DFT results

r2SCAN+rVV10 run on trigonal Al3O3(BO3) (P-3) finished: shear modulus of elasticity = 52.6 GPa, tensile modulus = 136 GPa